Computed values

Ti3Rh5 (P4/mmm, No. 123) by hybrid DFT (HSE06) -> average DOS within approximately ±0.2 eV of the Fermi level 0.478 states/eV per atom